First-principles data

[optB86b-vdW] Ge2NiRu (0 0 1) surface (P2_1, No. 4), 14.2 Å thick film: workfunction = 4.7 eV
[HSE06] ordered Sn0.5Ge0.5Te (0 1 0) surface (Cm, No. 8), 6.4 Å thick film: E_vac − E_VBM = 4.7 eV
[PBE] Co, (0001)-oriented slab, roughly 14 Å in thickness, outermost Co sites occupied by Pd: total magnetic moment per atom = 1.3 μB/atom
[LDA] ordered In0.25Ga0.75Te0.5Se0.5 (P3m1, No. 156), In(Ga)[0] defect (next to 1 Ga and 3 Te), relative to the pure elements, supercell of 32 atoms (remark: doubtful: it includes the strain energy of another functional's geometry): energy of formation = 0.2 eV